At the r²SCAN level, Li6CS in P-6m2, hexagonal shows a density of states within about 0.2 eV of the Fermi level of 0.089 states/eV per atom.
At the LDA level, LiTiO2 in R-3m (on the lattice of LiAlO2) shows a density of states within about 0.2 eV of the Fermi level of 0.339 states/eV per atom and a mean Fermi velocity of 4.446 10⁵ m/s.
At the WC level, Hf2Si2PI in P4mm, tetragonal (+2% uniaxial strain parallel to [001]) (remark: doubtful) shows a density of states within about 0.2 eV of the Fermi level of 0.203 states/eV per atom.
At the PBE+SOC level, rock-salt yttrium monoantimonide in Fm-3m, cubic shows a density of states within about 0.2 eV of the Fermi level of 0.147 states/eV per atom.
At the PBEsol level, tantalum mononitride (TaN) in P63/mmc, hexagonal (same cell size and shape as MoN) shows a density of states within about 0.2 eV of the Fermi level of 0.202 states/eV per atom.
At the LAK level, the lithium molybdenum sulfide LiMoS2 in R-3m, rhombohedral shows a density of states within about 0.2 eV of the Fermi level of 0.558 states/eV per atom and a mean Fermi velocity of 4.043 10⁵ m/s.
At the PBE level, intermetallic FeCoPt2 in Fm-3m, cubic (remark: not the ground state) shows a density of states within about 0.2 eV of the Fermi level of 1.330 states/eV per atom, a mean Fermi velocity of 2.620 10⁵ m/s, a spin polarisation near the Fermi level of -81.51 % and a largest spin moment on one atom of 2.958 μB.
At the r2SCAN+rVV10 level, TaWSSe3 in P3m1 (+0.75% biaxial strain in the (0001) plane) shows a density of states within about 0.2 eV of the Fermi level of 0.414 states/eV per atom.
At the rVV10 level, niobium(IV) selenide (NbSe2) in R-3m, rhombohedral (same cell size and shape as NbS2) shows a density of states within about 0.2 eV of the Fermi level of 0.563 states/eV per atom and a mean Fermi velocity of 5.209 10⁵ m/s.
At the PBE level, Ti2CN in R-3m, rhombohedral shows a density of states within about 0.2 eV of the Fermi level of 0.339 states/eV per atom and a mean Fermi velocity of 5.894 10⁵ m/s.
According to SCAN, PtAgNiAl in Pmmm has a density of states within about 0.2 eV of the Fermi level of 0.281 states/eV per atom and a mean Fermi velocity of 4.115 10⁵ m/s.
According to r²SCAN, intermetallic AgCuAl2 in P-6m2, hexagonal has a density of states within about 0.2 eV of the Fermi level of 0.223 states/eV per atom.
According to PBEsol, TiTaN2 in P3m1 (on the lattice of TiWN2) has a density of states within about 0.2 eV of the Fermi level of 0.666 states/eV per atom and a mean Fermi velocity of 3.036 10⁵ m/s.
At the LDA level, intermetallic W4Mo in I4/m, tetragonal shows a density of states within about 0.2 eV of the Fermi level of 0.498 states/eV per atom.
At the vdW-DF level, the titanium tungsten oxide TiWO5 in Amm2, orthorhombic ((010) plane strained biaxially by +2.4%) (remark: doubtful) shows a density of states within about 0.2 eV of the Fermi level of 0.091 states/eV per atom.
At the PBE level, NiTaGeSi in Pmn21, orthorhombic (same cell size and shape as HfNiGeSi) shows a density of states within about 0.2 eV of the Fermi level of 0.631 states/eV per atom.
At the PBEsol level, Ge2SbGaTe5 in P3m1, trigonal (biaxially strained by +3% in the (0001) plane, cell otherwise fixed) (remark: doubtful) shows a density of states within about 0.2 eV of the Fermi level of 0.256 states/eV per atom.
At the LDA level, the nickel cobalt silicide NiCo3Si4 in R3, rhombohedral shows a density of states within about 0.2 eV of the Fermi level of 0.388 states/eV per atom.
At the rev-vdW-DF2 level, Ti2SSe3 in P3m1 (on the lattice of Mo2SSe3) shows a density of states within about 0.2 eV of the Fermi level of 0.298 states/eV per atom.
According to PBEsol, MoP in P-6m2 (-3% biaxial strain in the (0001) plane, other dimensions held) has a density of states within about 0.2 eV of the Fermi level of 0.339 states/eV per atom, a mean Fermi velocity of 6.957 10⁵ m/s, an energy relative to the unstrained cell of 43.02 meV/atom and a mean in-plane stress, positive in tension of -17.11 GPa.
According to WC, cubic MoCaO3 has a density of states within about 0.2 eV of the Fermi level of 0.347 states/eV per atom.
According to PBEsol, Pd5CuSn2 in Pmm2 has a density of states within about 0.2 eV of the Fermi level of 0.404 states/eV per atom.
According to r²SCAN, Pd6AlBBi in P-6, hexagonal has a density of states within about 0.2 eV of the Fermi level of 0.290 states/eV per atom.
According to r²SCAN, the niobium platinum sulfide NbPt2S6 in C2/m, monoclinic has a density of states within about 0.2 eV of the Fermi level of 0.517 states/eV per atom.